Crystal; Symmetry; Case; Functional; Remark; Substitution energy [eV]
tetragonal Ag6GeSO8; I4_1/amd; silver-site tungsten (5-fold site), 1 in 12; DFT (PBEsol); -; 0.20
delta-MoN; P6_3mc; molybdenum-site rhenium (site 1 of 2), 1 in 16; r2SCAN+SOC; -; 1.49
monoclinic KZrSe2F; P2_1/m; selenium-site iodine (5-fold site), 1 in 16; DFT (PBEsol); -; 0.02
MgTiGa2; P4/mmm; Cd substituting for Mg, 1 in 8; SevenNet-0 (machine-learned potential); doubtful: it relaxed to a cell whose proportions differ from the given one's by over 8%; 0.24
monoclinic Sn3Pt2S10; C2/m; sulfur-site arsenic (site 1 of 5), 1 in 30; r2SCAN+rVV10; -; 2.25
rhombohedral V3RuNi3Si5; R3m; vanadium-site niobium (site 2 of 3), 1 in 9; r2SCAN+rVV10; doubtful: it includes the strain energy of another functional's geometry; 0.00
orthorhombic In2Ga5As2Sb5; Imm2; arsenic-site phosphorus, 1 in 4; r2SCAN+D3(BJ); doubtful: it includes the strain energy of another functional's geometry; 0.07
tetragonal LiCd2AlSe4; I-4; aluminum-site gallium, 1 in 5; r2SCAN+rVV10; -; 0.84
chalcopyrite AgGaSe2; I-42d; silver-site cobalt, 1 in 8; PET-OMat-S (machine-learned potential); -; 0.92
rhombohedral BaTiO3; -; barium-site magnesium, 1 in 9; DFT (PBEsol); -; 2.69
rhombohedral InGa4As2Sb3; R3m; antimony-site phosphorus (site 3 of 3), 1 in 9; r2SCAN+SOC; doubtful: it includes the strain energy of another functional's geometry; -0.30
monoclinic Mg2Y3Au2AgIn; Cm; gold-site copper, 1 in 6; r2SCAN+SOC; doubtful: it includes the strain energy of another functional's geometry; 1.66
orthorhombic Ti2VO6; C222; vanadium-site indium, 1 in 4; HSE06 hybrid DFT; -; 3.45
InGa5PSb5; P3m1; Si substituting for Ga (site 1 of 5), 1 in 20; SevenNet-l3i5 (machine-learned potential); -; 0.70
hexagonal WRh3; P6_3/mmc; rhodium-site chromium, 1 in 18; MS-B86bl; doubtful: it includes the strain energy of another functional's geometry; 0.55
tetragonal Nb5Se4; I4/m; niobium-site arsenic (12-fold site), 1 in 15; DFT (PBEsol); doubtful: it relaxed to a cell whose proportions differ from the given one's by over 8%; 0.93
tetragonal Ti5Se4; I4/m; selenium-site tellurium, 1 in 12; DFT-LDA; doubtful: it includes the strain energy of another functional's geometry; 1.13
tetragonal MgRh4Zn2In; P4/mmm; magnesium-site gold, 1 in 4; HSE06 hybrid DFT; -; 2.00
kesterite Ag2ZnGeSe4; -; selenium-site arsenic, 1 in 16; r2SCAN+rVV10; doubtful: it includes the strain energy of another functional's geometry; 1.41
delafossite CuInO2; R-3m; copper-site zirconium, 1 in 13; PET-OMat-S (machine-learned potential); -; -1.23
cubic YPd3S4; Pm-3n; sulfur-site phosphorus, 1 in 16; r2SCAN meta-GGA; -; 0.79
monoclinic La2Ag2O5; C2/m; silver-site mercury, 1 in 8; r2SCAN+D3(BJ)-ATM+SOC; doubtful: it includes the strain energy of another functional's geometry; -0.11
gurimite (Ba3V2O8); -; vanadium-site ruthenium, 1 in 8; MS-PBEl; doubtful: it includes the strain energy of another functional's geometry; 7.13
hexagonal YNi2Zn3; P6/mmm; yttrium-site strontium, 1 in 6; OFR2; doubtful: it includes the strain energy of another functional's geometry; 1.21